Calculated properties

Q: What does GGA-PBEsol give for NaLuSe2 (R-3m, no. 166)?
A: The volume is 24.0 Å³ per atom.